Computed values

r²SCAN run on TiVSn2S8 [C2/m] (remark: doubtful: it includes the strain energy of another functional's geometry) finished: E_f = -0.81 eV atom⁻¹
PET-OMAD-S (machine-learned potential) run on MgPb4S3Se2 [Cm], applied [001]–[010] shear of +4.5% finished: strain energy = 6.498 meV per atom, shear stress component = 1.824 GPa
r²SCAN run on LaAlZrO5 [Amm2], at p = 6 GPa finished: cell volume per atom = 14.7 A^3/atom
revPBE+D3 run on Cu2InAlO4 [P312] (remark: doubtful: it includes the strain energy of another functional's geometry) finished: E_f = -1.50 eV atom⁻¹
PBE run on Ga4BAs2Sb3 [R3m] finished: E_f = -0.04 eV atom⁻¹
PET-OMAD-S+D3(BJ) (machine-learned potential) run on TiPtS4 [P2/m] finished: E_f = -0.93 eV atom⁻¹
r²SCAN run on K6Si2O7 [P21/c], uniaxial strain ∥ [010]: +1.6% (remark: doubtful) finished: hole effective mass (harmonic mean over directions) = 7.942 m₀
r2SCAN+rVV10 run on orthorhombic SiSe2 [Ibam], +1% biaxial strain in the (100) plane finished: hole effective mass (harmonic mean over directions) = 1.281 m₀
r²SCAN run on NaAu2N [P4/mmm], with the lattice vectors of AgAu2N (remark: doubtful: the gap is so narrow that the bands may be crossed or inverted) finished: calculated lowest direct band-gap energy E_dir = 0.377 eV
PBE run on ZrSSe, two-dimensional crystal finished: EA = 5.18 eV
PBE+D3(BJ) run on TiMo2PtS8 [P3m1], +1% (0001) biaxial strain finished: cell volume per atom = 18.0 A^3/atom
r²SCAN run on MnZn2VF10 [P21/c] finished: maximum site-projected spin moment = 3.810 Bohr magnetons
PBEsol run on W2Re2SeTe7 [P3m1] finished: density of electronic states g(E) within roughly 0.4 eV on either side of the Fermi level = 0.484 states/eV per atom, spin polarization ratio near the Fermi energy = 19.50 %, maximum site-projected spin moment = 0.501 Bohr magnetons
PBE run on Ca3SbPO8 [R3m] (remark: doubtful) finished: hole effective mass (harmonic mean over directions) = 3.284 m₀
PBE run on BaSrV2O6 [P-6m2] (remark: doubtful) finished: density of electronic states g(E) within roughly 0.2 eV on either side of the Fermi level = 0.446 states/eV per atom, spin polarization ratio near the Fermi energy = 77.48 %
PBE run on Y2MnFeO6 [Fm-3m] finished: density = 5.762 g/cm³, average nearest-neighbor distance ⟨dNN⟩ = 2.046 angstrom, length of lattice vector a = 7.625 angstrom, mean bond length between the Y site and its 12 nearest neighbours = 2.696 angstrom
Stillinger-Weber (force field) run on Zn2CdHgTe4 [P-42m] finished: cell volume per atom = 31.0 A^3/atom
PBEsol run on LaYO3 [P21/m] finished: average electron effective mass = 1.14 m₀
PBEsol run on HfZr2TiO8 [I-42m] finished: length of lattice vector a = 5.014 angstrom, c = 10.34 angstrom, density = 6.859 g/cm³, average nearest-neighbor distance ⟨dNN⟩ = 1.979 angstrom
PBEsol run on AgCuCl2 [P3m1], with the lattice vectors of AgCuBr2 finished: calculated lowest direct band-gap energy E_dir = 0.178 eV
PBEsol run on RuV3O8 [Cmmm], -1.5% uniaxial strain along [001], other dimensions held finished: density of electronic states g(E) within roughly 0.4 eV on either side of the Fermi level = 0.540 states/eV per atom, spin polarization ratio near the Fermi energy = 32.84 %, maximum site-projected spin moment = 0.449 Bohr magnetons
rev-vdW-DF2 run on ScGe2SbTe5 [P3m1], +1% biaxial strain in the (0001) plane finished: calculated lowest direct band-gap energy E_dir = 0.408 eV
PBE run on Ga3Al2As3Sb2 [I-4m2], at p = 3 GPa finished: calculated lowest direct band-gap energy E_dir = 0.369 eV
AM05 run on MnCoTe2S2 [Pm] finished: net magnetic moment μ = 0.28 μB/atom